| Compound | Space group | Case | Functional | Remark | Substitutional energy [eV] |
|---|---|---|---|---|---|
| Pt$_{3}$Ag$_{2}$ | P1, no. 1 | lithium-on-silver substitution (Li$_{\mathrm{Ag}}$) (site 3 of 4), sublattice concentration 1/12 | DFT-r2SCAN | - | -1.3 |
| TlCuS | P4/nmm, no. 129 | nitrogen-on-sulfur substitution (N$_{\mathrm{S}}$), sublattice concentration 1/8 | rVV10 | - | 2.4 |
| rhombohedral LaCuO$_{3}$ | - | antimony-on-copper substitution (Sb$_{\mathrm{Cu}}$), sublattice concentration 1/8 | DFT-PBEsol | doubtful | -2.9 |
| zinc-blende magnesium selenide | F$\bar{4}$3m, no. 216 | tungsten-on-magnesium substitution (W$_{\mathrm{Mg}}$), sublattice concentration 1/27 | optB88-vdW | doubtful: it includes the strain energy of another functional's geometry | 6.5 |
| Cd$_{3}$Zn$_{5}$O$_{8}$ | P3m1, no. 156 | nickel-on-zinc substitution (Ni$_{\mathrm{Zn}}$) (site 5 of 5), sublattice concentration 1/15 | r²SCAN+rVV10 | doubtful: the run may have ended in a false, metastable or unconverged electronic or spin state | 2.0 |
| K$_{2}$Li$_{3}$I$_{5}$ | C2/m, no. 12 | magnesium-on-lithium substitution (Mg$_{\mathrm{Li}}$) (4-fold site), sublattice concentration 1/9 | rMS-RPBEl | doubtful: it includes the strain energy of another functional's geometry | 2.4 |
| In3AlP3As | R3m | Ge substituting for As (next to 4 In), 1 in 6 | DFT-HSE06 | doubtful: it includes the strain energy of another functional's geometry | 1.6 |
| ZnHfN$_{2}$ | P3m1, no. 156 | silicon-on-nitrogen substitution (Si$_{\mathrm{N}}$) (6-fold site), sublattice concentration 1/18 | PET-OMat-S+D3(BJ) (machine-learned potential) | - | 4.5 |
| C15 TiCo2 | Fd-3m | Nb substituting for Co, 1 in 16 | optB86b-vdW | doubtful: it includes the strain energy of another functional's geometry | 1.0 |
| Ti2C | Fd-3m | As substituting for Ti, 1 in 32 | DFT-r2SCAN | - | 3.1 |
| Pt$_{3}$Pd$_{5}$ | R$\bar{3}$m, no. 166 | nickel-on-palladium substitution (Ni$_{\mathrm{Pd}}$) (site 3 of 3), sublattice concentration 1/20 | DFT-PBEsol | - | 0.1 |
| Ra$_{2}$PbTeO$_{6}$ | Fm$\bar{3}$m, no. 225 | aluminum-on-lead substitution (Al$_{\mathrm{Pb}}$), sublattice concentration 1/4 | mBEEF | doubtful | -0.7 |
| Ti$_{3}$TaC | C2/m, no. 12 | silicon-on-carbon substitution (Si$_{\mathrm{C}}$), sublattice concentration 1/6 | vdW-DF2 | doubtful: it includes the strain energy of another functional's geometry | 2.7 |
| RuAlO$_{4}$ | P2$_{1}$/c, no. 14 | nitrogen-on-oxygen substitution (N$_{\mathrm{O}}$) (next to 2 Al and 1 Ru), sublattice concentration 1/24 | DFT-r2SCAN | doubtful: the cells may be in different spin or electronic states, so their differences needn't come from the stated change | 3.2 |
| HfNiAl$_{5}$ | P4/mmm, no. 123 | scandium-on-hafnium substitution (Sc$_{\mathrm{Hf}}$), sublattice concentration 1/4 | DFT-PBEsol | - | -0.5 |
| GaAl$_{6}$P$_{6}$Sb | Cm, no. 8 | indium-on-aluminum substitution (In$_{\mathrm{Al}}$) (site 4 of 6), sublattice concentration 1/18 | DFT-r2SCAN | - | 0.8 |
| ScGeSb$_{3}$Te$_{7}$ | P3m1, no. 156 | bismuth-on-tellurium substitution (Bi$_{\mathrm{Te}}$) (site 6 of 7), sublattice concentration 1/28 | DFT-HSE06 | doubtful: it includes the strain energy of another functional's geometry | 1.2 |
| Y$_{3}$Au$_{2}$Al$_{3}$ | P31m, no. 157 | palladium-on-gold substitution (Pd$_{\mathrm{Au}}$), sublattice concentration 1/6 | DFT-HSE06 | doubtful: it includes the strain energy of another functional's geometry | -0.5 |
| KCl3 | P-1 | I substituting for Cl (4-fold site), 1 in 24 | DFT-PBEsol | - | -0.3 |
| Y2Co4GaGe3 | C222 | Sn substituting for Ge (4-fold site), 1 in 9 | DFT (LDA) | doubtful: it includes the strain energy of another functional's geometry | 0.7 |
| BaRhF$_{6}$ (barium hexafluororhodate(IV)) | R$\bar{3}$m, no. 166 | sulfur-on-fluorine substitution (S$_{\mathrm{F}}$), sublattice concentration 1/18 | DFT-PBEsol | doubtful | 3.1 |
| Hf$_{3}$STe$_{5}$ | P3m1, no. 156 | selenium-on-tellurium substitution (Se$_{\mathrm{Te}}$) (site 5 of 5), sublattice concentration 1/20 | rVV10 | - | -0.7 |
| Pt$_{5}$InGe | P4/mmm, no. 123 | iridium-on-platinum substitution (Ir$_{\mathrm{Pt}}$) (12-fold site), sublattice concentration 1/20 | DFT-HSE06 | - | 1.4 |
| Sr2CaO3 | Fddd | Na substituting for Ca, 1 in 4 | BLYP | doubtful: it includes the strain energy of another functional's geometry | 4.4 |